When an In atom (with a share of the trapped electrons; neighbours O at 2.17, 2.18, 2.30 and 2.35 Å; nearest metal In at 2.87 Å; 4.0 Å from the defect) at interstitial H (charge -1; as a hydroxyl; nearest metals Ga at 2.4 Å, Ga at 2.4 Å, In at 3.0 Å, In at 3.0 Å and Zn at 3.3 Å) in amorphous In-Ga-Zn oxide (In:Ga:Zn = 3:1:1) is calculated with r2SCAN (remark: such values missed their lab check, which had only other elements; a learned potential made the glass; metals trap two of the electrons, and in HSE06 such forms are almost never as stable as charge +1; includes a lasting rearrangement of the glass), the quadrupole coupling constant C_Q of ¹¹⁵In is -355 MHz and the asymmetry ηQ of the quadrupole coupling tensor is 0.29.